Q: What does detailed balance with unit sticking on rev-vdW-DF2 give for AlCpI2 adsorbed on Al/Cu-terminated η2-CuAl(001) (axes b < c < a) (remark: this method missed its lab check on binding energies; an adsorbate's ring lies on the surface, and has nearly left its metal)?
A: The log₁₀ of the desorption rate coefficient in s⁻¹ at 200 °C is -9.2, the log₁₀ of the desorption rate coefficient in s⁻¹ at 300 °C is -4.2 and the log₁₀ of the desorption rate coefficient in s⁻¹ at 400 °C is -0.8.